crystal, space group, theory, formation energy from the elements [eV/atom]
BaTiF5, C2/c, r²SCAN+U, -3.90